When Ag_Pt in Ir2Pt intermetallic [P-3m1] (1 of 9 replaced) is calculated with PET-OMat-S (machine-learned potential), the energy of substitution is 0.77 eV. When O_F in a sheet of AcFBrI (1 of 9 replaced) is calculated with r2SCAN+rVV10 (remark: doubtful: it includes the strain energy of another functional's geometry), the energy of substitution is 3.26 eV. When Ni_Cr in chromium iron arsenide CrFeAs [P-62m] (1 of 9 replaced) is calculated with optPBE-vdW (remark: not the ground state; doubtful: it includes the strain energy of another functional's geometry), the energy of substitution is -0.08 eV. We ran rVV10 on Br_Se (site 6 of 7) in Sn3GeSSe7 [P3m1] (1 of 21 replaced) and found that its energy of substitution is -0.82 eV. When Sb_Te (site 7 of 8) in niobium tungsten molybdenum telluride NbWMo2Te8 [Pm] (1 of 32 replaced) is calculated with HSE06+D3(BJ) (remark: doubtful: it includes the strain energy of another functional's geometry), the energy of substitution is 0.82 eV. We ran r2SCAN on Mo_Nb (site 2 of 2) in Ti2Si3Nb2C7 [Cm] (1 of 6 replaced) and found that its energy of substitution is 0.98 eV. We ran mBEEF on Sn_As in ScAsS3 [Pnma] (1 of 8 replaced) (remark: doubtful: it includes the strain energy of another functional's geometry) and found that its energy of substitution is -0.11 eV. We ran PBEsol on Li_Pd in Sr6PdNi intermetallic [P-31c] (1 of 4 replaced) (remark: doubtful) and found that its energy of substitution is 1.83 eV. We ran BEEF-vdW on Ru substituting for Fe in SrSc2FeO6 [R-3] (1 in 4) (remark: doubtful: it includes the strain energy of another functional's geometry) and found that its energy of substitution is 1.58 eV. When Au_Ag in La2AgCu intermetallic [Pmn21] (1 of 8 replaced) is calculated with r2SCAN+D3(BJ)-ATM+SOC (remark: doubtful: it includes the strain energy of another functional's geometry), the energy of substitution is -1.39 eV. We ran vdW-DF2 on Bi_Ge (4-fold site) in Ge3N4 (germanium nitride) [I41/amd] (1 of 12 replaced) and found that its energy of substitution is 2.78 eV. When P_Ge (next to 2 Ge and 2 Si) in Sn3Ge4Si5 [Pm] (1 of 8 replaced) is calculated with r2SCAN, the energy of substitution is 0.54 eV. When C substituting for O (site 3 of 4) in SrLaTi2O6 [Pmn21] (1 in 24) is calculated with PBEsol, the energy of substitution is 6.00 eV. When Ni_Co in lanthanum cobalt carbide LaCoC2 [Cc] (1 of 8 replaced) is calculated with r2SCAN, the energy of substitution is -0.23 eV. When Ag_Hf in cubic hafnium(IV) nitride [I-43d] (1 of 24 replaced) is calculated with PET-OMat-S (machine-learned potential), the energy of substitution is 8.32 eV. When Zn_Cu in orthorhombic copper germanate (1 of 6 replaced) is calculated with rVV10 (remark: not the ground state), the energy of substitution is -1.75 eV. We ran PBEsol on P_N (next to 6 Ta) in tantalum tungsten molybdenum nitride Ta2WMoN4 [P3m1] (1 of 16 replaced) and found that its energy of substitution is 3.32 eV. We ran r2SCAN+rVV10 on Ir_Co in tantalum cobalt germanide TaCoGe [F-43m] (1 of 8 replaced) and found that its energy of substitution is -0.22 eV. When Sb_Se in magnesium aluminum selenide MgAl2Se4 [I-42m] (1 of 20 replaced) is calculated with HSE06, the energy of substitution is 2.52 eV. We ran r2SCAN on Ge_Sn in Ti5Ga2Sn intermetallic [Fmmm] (1 of 4 replaced) and found that its energy of substitution is -0.75 eV. When Sn substituting for In in Pd2InGa [P63/mmc] (1 in 8) is calculated with r2SCAN, the energy of substitution is 0.03 eV. We ran HSE06 on Cs_Ra in radium yttrium osmium oxide Ra2YOsO6 [Fm-3m] (1 of 8 replaced) (remark: not the ground state; doubtful: it includes the strain energy of another functional's geometry) and found that its energy of substitution is 4.24 eV. We ran HSE06 on Bi_Ge (next to 1 Ge and 4 Rh) in yttrium iridium rhodium germanide Y2IrRh3Ge4 [C222] (1 of 12 replaced) (remark: doubtful: it includes the strain energy of another functional's geometry) and found that its energy of substitution is 1.96 eV. We ran HSE06 on Bi substituting for Ca in CaSnO3 [Pnma] (1 in 8) (remark: doubtful: it includes the strain energy of another functional's geometry) and found that its energy of substitution is 6.48 eV. When Ga_Sn in chalcopyrite cadmium tin arsenide [I-42d] (1 of 8 replaced) is calculated with r2SCAN, the energy of substitution is 0.08 eV. We ran PET-OMat-S (machine-learned potential) on Al_Zn (site 3 of 4) in ordered Hg0.375Zn0.625Te [Cm] (1 of 10 replaced) and found that its energy of substitution is 0.22 eV. When Pb_Al (site 2 of 3) in InAl3B2As6 [P1] (1 of 6 replaced) is calculated with r2SCAN+SOC (remark: doubtful: it includes the strain energy of another functional's geometry), the energy of substitution is 2.48 eV. When Ti_Fe in monoclinic ferric arsenate (1 of 8 replaced) is calculated with HSE06 (remark: not the ground state; doubtful: it includes the strain energy of another functional's geometry), the energy of substitution is -3.46 eV. When S substituting for Se (site 2 of 2) in Sn6Sb2TeSe3 [P-1] (1 in 9) is calculated with HSE06 (remark: doubtful: the cells may differ in a second way, such as a distortion that only some of them made, so their differences needn't come from the stated change), the energy of substitution is -0.07 eV. We ran OFR2 on Au_Co in Nb2Fe3Co intermetallic [R-3m] (1 of 4 replaced) (remark: doubtful: it includes the strain energy of another functional's geometry) and found that its energy of substitution is 0.81 eV. We ran HSE06 on Sb_As (site 3 of 4) in InGa5N2As4 [Pm] (1 of 8 replaced) (remark: doubtful: it includes the strain energy of another functional's geometry) and found that its energy of substitution is 0.89 eV. We ran PBEsol on O_B in calcium platinum boride CaPt3B [P4mm] (1 of 8 replaced) (remark: doubtful) and found that its energy of substitution is 0.97 eV.